Computed values

According to MACE-MPA-0+D3(BJ) (machine-learned potential), the (112̄0) surface of KCaSbI₆ in P312, No. 149 (11.8 Å film) has a surface energy of 0.24 J/m2.
According to r2SCAN, the (1 1 0) surface of CaSbO₄ in P1̄, No. 2 (11.4 Å film) has a surface energy of 0.82 J/m2.
At the WC level, the (1 0 0) surface of CaFeNiAs₂ in I4̄m2, No. 119 (6.0 Å film) (remark: not the ground state; doubtful: it includes the strain energy of another functional's geometry) shows a surface energy of 1.42 J/m2.
According to HSE06, the (1 0 0) surface of Zr₄NiCu in I422, No. 97 (6.5 Å film) (remark: doubtful: it includes the strain energy of another functional's geometry) has a surface energy of 1.83 J/m2.
At the PBEsol level, the (10-10) surface of Tl2ZrF6 in P-3m1 (10.5 Å film) shows a surface energy of 0.11 J/m2.
According to r2SCAN, the (112̄0) surface of Y₅N in R3̄m, No. 166 (6.9 Å film) has a surface energy of 1.20 J/m2.
At the HSE12s level, the (1 0 0) surface of Pt₄Ni₃Ga in I4/mmm, No. 139 (9.6 Å film) (remark: doubtful: it includes the strain energy of another functional's geometry) shows a surface energy of 1.69 J/m2.
At the PBEsol level, the (101̄0) surface of Sr₂RuGa₃ in P6₃/mmc, No. 194 (14.9 Å film) shows a surface energy of 0.75 J/m2.